r2SCAN with spin–orbit coupling run on wurtzite-kesterite Ag2ZnSiS4, positive charge carriers (holes) finished: highest power factor normalised by the relaxation time at 300 K with a Seebeck coefficient of magnitude no less than 100 microvolts per K = 8.7 ×10¹⁰ W/(m K² s)